LDA run on Mo3Ta3C4 [P3m1, No. 156], +0.8% biaxial strain in the (0001) plane finished: mean density of states in a window of roughly ±0.4 eV centred on EF = 0.477 states/eV per atom
LDA run on AlMn4CuSe8 [F-43m, No. 216] finished: mean density of states in a window of roughly ±0.4 eV centred on EF = 0.505 states/eV per atom, spin polarization P close to the Fermi level = 28.87 %, maximum local spin moment = 3.886 Bohr magnetons
r2SCAN run on MnP-type palladium monogermanide [Pnma, No. 62] finished: mean density of states in a window of roughly ±0.4 eV centred on EF = 0.258 states/eV per atom
PBEsol run on FeMn2Te3 [R32, No. 155], -1.5% biaxial strain in the (0001) plane finished: mean density of states in a window of roughly ±0.4 eV centred on EF = 1.025 states/eV per atom, spin polarization P close to the Fermi level = -40.83 %, maximum local spin moment = 3.581 Bohr magnetons
GFN1-xTB (tight binding) run on W3NbSe8 [Pmm2, No. 25], +1.2% uniaxial strain along [100] finished: mean density of states in a window of roughly ±0.4 eV centred on EF = 0.305 states/eV per atom, elastic strain energy = 1.254 meV per atom, stress along the uniaxial loading direction (positive for tension) = 1.701 GPa
PBE run on NiPt3Si4 [Pmc21, No. 26], -0.75% biaxial strain in the (001) plane finished: mean density of states in a window of roughly ±0.4 eV centred on EF = 0.272 states/eV per atom, avg. in-plane stress (+ = tension) = -2.076 GPa
PBEsol run on Co11Rh [Pmm2, No. 25], at 10 GPa finished: mean density of states in a window of roughly ±0.4 eV centred on EF = 1.088 states/eV per atom, spin polarization P close to the Fermi level = -23.80 %, maximum local spin moment = 1.615 Bohr magnetons
PBE run on Mg14ZnGa [Amm2] finished: mean density of states in a window of roughly ±0.4 eV centred on EF = 0.376 states/eV per atom
LDA run on Hf8C5 [R-3m], +2% biaxial strain in the (0001) plane, other dimensions held finished: mean density of states in a window of roughly ±0.4 eV centred on EF = 0.425 states/eV per atom
PBE run on IrFe [R-3m, No. 166], -3% biaxial strain in the (0001) plane (remark: doubtful: the average over energy may be far from the value at the Fermi level itself, and can even change the other way) finished: mean density of states in a window of roughly ±0.4 eV centred on EF = 0.839 states/eV per atom
revPBE run on Fe4SbP [P4mm], on the lattice of Fe4AsP finished: mean density of states in a window of roughly ±0.4 eV centred on EF = 0.878 states/eV per atom, maximum local spin moment = 2.333 Bohr magnetons
PBE run on η-Fe5Si3, -2% biaxial strain in the (0001) plane finished: mean density of states in a window of roughly ±0.4 eV centred on EF = 0.860 states/eV per atom, spin polarization P close to the Fermi level = -40.69 %, maximum local spin moment = 1.775 Bohr magnetons, elastic strain energy = 11.50 meV per atom, avg. in-plane stress (+ = tension) = -8.945 GPa [experimental value: unstrained Fe5Si3 (Mn5Si3 type, P63/mcm): ordered moment 1.55 μB (for Fe, other of two inequivalent Fe sites)]
r2SCAN run on AlTa3C2 [P63/mmc, No. 194], +2% uniaxial strain along [0001], other dimensions held finished: mean density of states in a window of roughly ±0.4 eV centred on EF = 0.172 states/eV per atom, elastic strain energy = 6.197 meV per atom, stress along the uniaxial loading direction (positive for tension) = 7.545 GPa
LDA (VWN) run on VZr3S8 [P2/m, No. 10] finished: mean density of states in a window of roughly ±0.4 eV centred on EF = 0.334 states/eV per atom, spin polarization P close to the Fermi level = 61.45 %, maximum local spin moment = 0.948 Bohr magnetons
PBE run on RuPbO4 [P-421m, No. 113], -1% biaxial strain in the (100) plane (remark: doubtful: the average over energy may be far from the value at the Fermi level itself, and can even change the other way) finished: mean density of states in a window of roughly ±0.4 eV centred on EF = 0.416 states/eV per atom
WC run on Co3Fe13 [P4/mmm, No. 123] finished: mean density of states in a window of roughly ±0.4 eV centred on EF = 0.763 states/eV per atom, spin polarization P close to the Fermi level = 7.40 %, maximum local spin moment = 2.537 Bohr magnetons
PBE run on CoNi3Si8 [Cmmm] finished: mean density of states in a window of roughly ±0.4 eV centred on EF = 0.190 states/eV per atom
PBEsol run on Ru4Pt2NiAl7 [P4mm], -2.4% uniaxial strain along [110] finished: mean density of states in a window of roughly ±0.4 eV centred on EF = 0.452 states/eV per atom, elastic strain energy = 7.366 meV per atom, stress along the uniaxial loading direction (positive for tension) = -7.457 GPa
SCAN run on Cd2Cu2N [P4/mmm, No. 123] finished: mean density of states in a window of roughly ±0.4 eV centred on EF = 0.335 states/eV per atom
PBEsol run on SnSi3 [P3m1], at 6 GPa finished: mean density of states in a window of roughly ±0.4 eV centred on EF = 0.184 states/eV per atom
PBE run on ordered VW0.5Mo0.5S4 [P-6m2, No. 187], +2% uniaxial strain along [1-100] finished: mean density of states in a window of roughly ±0.4 eV centred on EF = 0.266 states/eV per atom, spin polarization P close to the Fermi level = -24.82 %, maximum local spin moment = 0.941 Bohr magnetons
PBE run on W3HfO8 [Immm, No. 71], on the lattice of HfTi3O8 finished: mean density of states in a window of roughly ±0.4 eV centred on EF = 0.367 states/eV per atom
MS2 run on Ni (nickel), no spin (remark: doubtful) finished: mean density of states in a window of roughly ±0.4 eV centred on EF = 1.960 states/eV per atom
PBE run on Li2WO3 [C2/c], on the lattice of Li2CrO3 finished: mean density of states in a window of roughly ±0.4 eV centred on EF = 0.242 states/eV per atom
revTPSS run on Ti2NbHfO8 [P422, No. 89] (remark: doubtful) finished: mean density of states in a window of roughly ±0.4 eV centred on EF = 0.297 states/eV per atom, spin polarization P close to the Fermi level = 63.84 %
r2SCAN run on HfTiTa2Si8 [Pm], -2.4% biaxial strain in the (001) plane finished: mean density of states in a window of roughly ±0.4 eV centred on EF = 0.373 states/eV per atom, elastic strain energy = 19.78 meV per atom, avg. in-plane stress (+ = tension) = -9.137 GPa
r2SCAN run on Ge (germanium) [I4/mmm, No. 139], started as Immm finished: mean density of states in a window of roughly ±0.4 eV centred on EF = 0.430 states/eV per atom, energy relative to the diamond cubic phase = 566.6 meV per atom
PBE run on ZrTi3Si8 [Pmm2] finished: mean density of states in a window of roughly ±0.4 eV centred on EF = 0.271 states/eV per atom
PBE run on ZrHf2Mg [Pmm2, No. 25] finished: mean density of states in a window of roughly ±0.4 eV centred on EF = 1.019 states/eV per atom
r2SCAN run on Ti3Mo3C2N4 [P-3m1] finished: mean density of states in a window of roughly ±0.4 eV centred on EF = 0.432 states/eV per atom
PBEsol run on WNb2SnS8 [C2/m] finished: mean density of states in a window of roughly ±0.4 eV centred on EF = 0.389 states/eV per atom
PBE run on BiIn6Au2 [P-3m1, No. 164] finished: mean density of states in a window of roughly ±0.4 eV centred on EF = 0.385 states/eV per atom